{"formula": "Ag2MnSnS4", "sg": "I-4, no. 82", "case": "bismuth dopant on a tin site, 1/4 substitution", "expt.": "undoped Ag2MnSnS4 (monoclinic): band gap 2.0 eV", "xc": "PBEsol+U", "calculated largest energy gap near the Fermi level [eV]": 0.672, "calculated energy separation between the highest filled and lowest empty states [eV]": 0.000}
{"formula": "Cd3Se2Te", "sg": "Fdd2, no. 43", "case": "sulfur dopant on a selenium site (site 2 of 3), 1/8 substitution", "xc": "WC", "calculated largest energy gap near the Fermi level [eV]": 0.414, "calculated energy separation between the highest filled and lowest empty states [eV]": 0.414}
{"formula": "Y2Tl2SSe3", "sg": "P3m1, no. 156", "case": "neutral vacancy on the sulfur sublattice, periodic cell with 32 atoms", "xc": "DD-r2SCANH", "calculated largest energy gap near the Fermi level [eV]": 0.894, "calculated energy separation between the highest filled and lowest empty states [eV]": 0.812}
{"formula": "NaCrSe2", "sg": "P-3m1, no. 164", "case": "cobalt dopant on a chromium site, 1/9 substitution", "xc": "GGA-PBEsol", "calculated largest energy gap near the Fermi level [eV]": 0.660, "calculated energy separation between the highest filled and lowest empty states [eV]": 0.660}
{"formula": "MgCd5S4Te2", "sg": "Cm, no. 8", "case": "neutral native tellurium interstitial, periodic cell with 36 atoms", "xc": "M06-2X", "calculated largest energy gap near the Fermi level [eV]": 3.961, "calculated energy separation between the highest filled and lowest empty states [eV]": 3.961}
{"formula": "CsNaC2", "sg": "Pbcm, no. 57", "case": "nitrogen dopant on a carbon site (5-fold site), 1/16 substitution", "xc": "vdW-DF-cx", "remark": "doubtful: the moment doesn't fit the electron count, so bands are partly filled on this k-mesh", "calculated largest energy gap near the Fermi level [eV]": 2.839, "calculated energy separation between the highest filled and lowest empty states [eV]": 0.000}
{"formula": "Li2MnF5", "sg": "C2/c, no. 15", "xc": "HSE", "calculated largest energy gap near the Fermi level [eV]": 4.233, "calculated energy separation between the highest filled and lowest empty states [eV]": 4.233, "highest spin moment of any atom [Bohr magnetons]": 3.471}
{"formula": "Al4N3P", "sg": "Cmc21, no. 36", "case": "neutral hydrogen interstitial, periodic cell with 48 atoms", "xc": "ωB97X", "remark": "doubtful", "calculated largest energy gap near the Fermi level [eV]": 5.475}